First-principles data

At the r²SCAN+rVV10 level, anatase TiO2 with 2 Er for Ti and 1 O vacancy in 8 formula units (lowest arrangement found, stress-free, space group P1) (remark: not checked against measurements; the anatase cell is probably only metastable; the anatase cell is partly reconstructed; 4f levels left out) shows a theoretical band gap of 3.26 eV. At the r²SCAN+rVV10 level, layered hexagonal Ga₀.₇₅Sc₀.₂₅N alloyed with In (12.5% of the cation sublattice), flat layers imposed (no applied stress, one SQS realization with cell contents Ga₃₀Sc₁₂In₆N₄₈) (remark: the same calculation in HSE06 missed its lab check) shows a theoretical band gap (counting any defect levels) of 1.75 eV. At the HSE06 on r²SCAN+rVV10 geometries level, TiO₂:Ga,Sb (α-PbO₂ type, 4 Ga_Ti + 4 Sb_Ti per 8 f.u.) (lowest-energy configuration in the search, zero-stress geometry, symmetry P2/c) (remark: not checked against measurements; the α-PbO2-type cell's phonons weren't tested) shows a theoretical band gap of 3.34 eV. According to PBEsol, layered hexagonal (held flat) AlN with Gd on 8.33% of the cation sites (stress-free, one quasi-random Al44Gd4N48 cell) (remark: the same calculation in HSE06 missed its lab check; 4f levels left out) has a theoretical band gap (counting any defect levels) of 2.67 eV. At the HSE06 on r²SCAN+rVV10 geometries level, monoclinic P21/c ZrO₂ with uncompensated V_O on 1.56% of the O sites (lattice-matched to the (111) plane of the polar phase at 0% biaxial strain, in its own lowest-energy orientation, Zr₃₂O₆₃ supercell) (remark: not checked against measurements; the monoclinic phase is strongly distorted) shows a theoretical band gap (counting any defect levels) of 2.35 eV. According to PBEsol, antipolar orthorhombic (Pbca) Hf0.5Zr0.5O2 with Sc on 6.25% of the cation sites and compensating vacancies on 1.56% of the O sites (clamped to the polar phase's (001) plane at -1% biaxial strain, in its own lowest orientation, one quasi-random Hf15Zr15Sc2O63 cell) (remark: not checked against measurements) has a theoretical band gap (counting any defect levels) of 3.58 eV. According to HSE06 on r²SCAN+rVV10 geometries, hexagonal layered AlN with the atomic layers fixed flat (wz (0001) in-plane lattice, ε_∥ = -1%) (remark: this method missed its lab check) has a theoretical band gap of 5.08 eV. According to HSE06 on r²SCAN+rVV10 geometries, wz-GaN with a cation-site Lu concentration of 8.33% ((0001) film, biaxial strain ε = +2%, one quasi-random cation arrangement in a Ga₄₄Lu₄N₄₈ cell) (remark: this method missed its lab check) has a theoretical band gap (counting any defect levels) of 2.96 eV.